Ag2GeHgSTe3 (space group Cm, #8) by r²SCAN+SOC => Eg (r2SCAN+SOC) 0.26 eV